[r2SCAN+rVV10 on rescaled r2SCAN geometries] cubic trinickel silicide (Ni3Si) (space group No. 221), S bound to the Si vacancy (remark: not checked against measurements; the small cell strains the interstitial, raising its energy): log10 of the vacancy concentration per host atom required to trap 50% of the S at 100 °C = -78.1, log10 of the vacancy concentration per host atom required to trap 50% of the S at 400 °C = -43.7, log10 of the vacancy concentration per host atom required to trap 50% of the S at 800 °C = -27.8
[r2SCAN+rVV10 on rescaled r2SCAN geometries] TiAlN2 (space group I41/amd), S trapped at a vacancy of Ti (remark: not checked against measurements; the small cell strains the interstitial, raising its energy; the lone vacancy reconstructs, with one Al atom moved from its own site to a site of Ti): log10 of the vacancy concentration per host atom required to trap 50% of the S at 100 °C = -20.1, log10 of the vacancy concentration per host atom required to trap 50% of the S at 400 °C = -11.1, log10 of the vacancy concentration per host atom required to trap 50% of the S at 800 °C = -6.9
[PBEsol on rescaled r2SCAN geometries] cubic trimolybdenum silicide (Mo3Si) (space group No. 223), S bound to the Si vacancy (remark: not checked against measurements): log10 of the vacancy concentration per host atom required to trap 50% of the S at 100 °C = -94.5, log10 of the vacancy concentration per host atom required to trap 50% of the S at 400 °C = -52.4, log10 of the vacancy concentration per host atom required to trap 50% of the S at 800 °C = -32.9
[PBEsol on rescaled r2SCAN geometries] WN (space group Pm-3m), S trapped at a vacancy of N (remark: not checked against measurements; the lowest interstitial has a host atom off its site, which may take a high barrier to reach; in the undisturbed crystal it would dissolve less, bind to vacancies more strongly and perhaps move faster): log10 of the vacancy concentration per host atom required to trap 50% of the S at 100 °C = -46.7, log10 of the vacancy concentration per host atom required to trap 50% of the S at 400 °C = -25.8, log10 of the vacancy concentration per host atom required to trap 50% of the S at 800 °C = -16.0
[RPBE on rescaled r2SCAN geometries] ZrN (space group Fm-3m), S trapped at a vacancy of Zr (remark: not checked against measurements; the lowest interstitial has a host atom off its site, which may take a high barrier to reach; in the undisturbed crystal it would dissolve less, bind to vacancies much more strongly and perhaps move faster; the small cell strains the interstitial, raising its energy): log10 of the vacancy concentration per host atom required to trap 50% of the S at 100 °C = -22.9, log10 of the vacancy concentration per host atom required to trap 50% of the S at 400 °C = -12.8, log10 of the vacancy concentration per host atom required to trap 50% of the S at 800 °C = -8.1